Crystal; Symmetry; System; Theory; Remark; Result
single Pb atom adsorbed on Rh(111); -; -; r2SCAN+rVV10; "this method missed its lab check on metal adatoms; the slab's magnetism may be an artefact"; adatom adsorption energy, E_ads = E(slab+atom) − E(slab) − E(atom) -4.533 eV
cubic C (carbon); Fd-3m; sodium substitutional, net spin 2 μB at charge -1 and 1 μB at charge -2; DD-r2SCAN; "the spin is unsure; such values missed their lab check"; "reorganization energy in charge state -1, from the optimized geometry of charge state -2 0.14 eV; Huang-Rhys parameter for charge state -1, from the relaxed geometry of charge state -2 3.6; ħΩ (charge -1, -1/-2 configuration coordinate) 38 meV; reorganization energy in charge state -2, from the optimized geometry of charge state -1 0.14 eV; Huang-Rhys parameter for charge state -2, from the relaxed geometry of charge state -1 3.8; ħΩ (charge -2, -1/-2 configuration coordinate) 37 meV"
β-Si3N4(0001) with surface densities of 6.0 nm⁻² for NH2 and 6.0 nm⁻² for NH; -; band of the N-H stretch of NH bonded to two Si (one mode per cell) at the reacting site after the step N-H* + B2H6 → N-B2H5* + H2, 1.5 nm² cell; rev-vdW-DF2; "not checked against measurements; the product may have lower forms"; infrared intensity I_⊥ (per cell, field perpendicular to the surface plane) 13 km/mol
monoclinic zirconia; -; palladium-for-zirconium substitution, charge +2, spin 1, about C1 symmetry, nucleus: O with 4 Zr at 2.16 to 2.33 Å, 3.99 Å from the atom with the most spin; HSE06; a lower, rearranged state exists; "oxygen-17 hyperfine interaction tensor eigenvalue closest to zero -0.59 MHz; intermediate-magnitude principal value of the ¹⁷O hyperfine tensor -0.80 MHz; ¹⁷O A-tensor eigenvalue of largest magnitude -8.18 MHz; core-polarisation term of the isotropic ¹⁷O HFCC 1.90 MHz"
free-standing (010) slab of polar orthorhombic (Pca21) ZrO2 with 6 cation layers; -; polar axis c, 2×1 cell, bare, doped with 1 Ti for Zr per 54 Å² cell, dopants in the second cation layer; r2SCAN+rVV10; "not checked against measurements; the k-mesh can miss a band edge"; "ionization potential (IP) at the face nearest the dopants 7.81 eV; ionisation energy of the far face 8.00 eV; electron affinity (EA) at the face closest to the dopants 4.40 eV; electron affinity (E_vac − E_C), far face 4.59 eV; computed band gap (counting any surface states) 3.41 eV"
oxygen atom transfer between Pt(CH3)2(CO) and N2O to give PtO(CH3)2(CO) and N2 in the gas phase; -; -; ωB97X-D3(BJ); -; "Pt–O internuclear separation for the new bond in the first-listed product 1.76 Å; Pt–O Mayer bond order in the first product (new bond) 1.54; q_Pt (Hirshfeld, product 1) 0.50 e"
β-hydrogen elimination Ru(C2H5)Cp(CO)2* → Ru(C2H4)Cp(CO)2* + H* over Ru(10-15) precovered with 4.1 C2H5 per nm²; -; 1.69 nm² cell; harmonic transition-state theory on rev-vdW-DF2; "this method missed its lab check on clean surfaces' barriers; any barrier to entering the layer is left out; may be too fast, as any rise to the separated fragments isn't counted"; log10 of the unblocked reaction probability per gas-surface encounter at 300 °C (no blocking by the layer) 0.0
hydroxylated monoclinic HfO2(-111) surface (2.3 terminal OH/nm², 2.3 bridging OH/nm²); -; "surface Hf atom (bonded to 7 O; 1.5 Å below the adsorbate-free surface's top heavy atom) beside intact adsorbed Ti(OMe)4, coverage 0.76 per nm²"; r2SCAN ΔSCF on r2SCAN+rVV10 geometries; "its lab check passed, but had no case like this; a bond of the surface opens; less sure for a transition metal in a compound"; "Hf 4f7/2 core-level shift with respect to the substrate line -0.14 eV; Hf 4f7/2 CLS in the initial-state approximation, relative to the substrate peak -0.33 eV; screening component of the substrate-referenced hafnium 4f7/2 binding-energy shift 0.19 eV"
gas-phase ligand exchange PtH(CH3)2Cp + SiH4 → PtH2(CH3)Cp + SiH3CH3; -; -; PBE0-D3(BJ)//ωB97X-D3(BJ); not checked against measurements; enthalpy change from reactants to products at 298 K -62.8 kJ mol⁻¹
aqueous conversion of [Ru(NH3)3(H2O)4]⁴⁺ (capped trigonal prismatic, singlet) to [Ru(NH3)3(H2O)3]⁴⁺ (octahedral, triplet); -; balanced by liquid water; LC-ωPBE-D3(BJ)/SMD//B3LYP-D4 with no outer waters; not checked against measurements; standard ΔG at 25 °C -49.4 kJ mol⁻¹
oxidative attack of HO2⁻ on the Si–Si bond of the Si(OH)3–SiH2SiH3 cluster model of Si in water; -; 3 further explicit waters, etchant at 1 mol/L, multistep oxidation; r2SCAN-D4/SMD//B3LYP-D4; "this method missed its lab check; the change with temperature is unreliable"; base-10 logarithm of the per-bond Eyring rate in s⁻¹ at 80 °C and an etchant concentration of 1 mol L⁻¹ 7.6
Pt(111) (clean surface); -; ordered monolayer of the alcohol C4H10O (R-OH → RO* + ½ H2, R = butyl), 4.28 molecules per nm², 2 per cell; BEEF-vdW on rev-vdW-DF2 geometries; "this kind of calculation missed its lab check; such changes were mostly too negative"; ΔWF upon coating -0.87 eV
cassiterite (tin dioxide); -; manganese-for-tin substitution, net spin 4 μB at charge +1 and 3 μB at charge 0; HISS + one-dimensional multiphonon theory with HSE06 coupling; "near or past the s-wave limit, so it only shows fast capture; such values missed their lab check badly, and real capture can be far faster"; direct multiphonon hole capture cross-section at 300 K, charge state 0 5.8e-14 cm²
a-GaZnO (Ga:Zn = 1:5); -; O atom (bonded to 2 Ga and 1 Zn at 1.88 to 1.92 Å), defect-free, quenched sample 4; HSE06 on r2SCAN geometries; "such values missed their lab check; a learned potential made the glass"; oxygen-17 quadrupolar coupling C_Q 4.86 MHz
the aqueous cleavage of the Sc-N bond of ScCl2(H2O)-NHSc(OH)2(H2O) (a cluster model of ScN) by F⁻; -; 3 further explicit waters, etchant at 1 mol/L, a path on which the metal first binds the new group; ωB97M-V/SMD//B3LYP-D4; "this method missed its lab check; includes the metal's uptake of water; the metal may hold too few waters; forms with a further bridge, which can be much lower, were left out"; "free energy of the pre-reaction complex with respect to the isolated reactants at 25 °C -86.4 kJ mol⁻¹; Gibbs free energy change at 25 °C from the separated reactants to transition state 1 (Sc-F bond-forming step) -62.1 kJ mol⁻¹; ΔG(separated reactants → intermediate) at 25 °C, with the bond still intact and a new ligand other than water on the metal -119.9 kJ mol⁻¹; G_rel of transition state 2 (H transfer and Sc–N bond rupture, 25 °C, zero at the isolated reactants) -56.6 kJ mol⁻¹; ΔG(separated reactants → product complex) at 25 °C -170.3 kJ mol⁻¹"
Si–Ge oxidation reaction between HO2⁻ and the SiH2(GeH3)–GeH3 molecular cluster model of SiGe in aqueous solution; -; no further explicit waters, etchant at 1 mol/L, multistep oxidation; ωB97M-V/SMD//B3LYP-D4; "this method missed its lab check; with so few waters the separated reactants lie too high, so the etchant seems too reactive"; "free energy of the pre-reaction complex with respect to the isolated reactants at 25 °C 23.2 kJ mol⁻¹; Gibbs energy of the addition intermediate at 25 °C measured from the isolated reactants -15.0 kJ mol⁻¹; relative Gibbs energy of TS2 at 25 °C (forming Ge–O, breaking Si–Ge and O–O, separated reactants = 0) 18.9 kJ mol⁻¹; ΔG(separated reactants → product complex) at 25 °C -427.3 kJ mol⁻¹"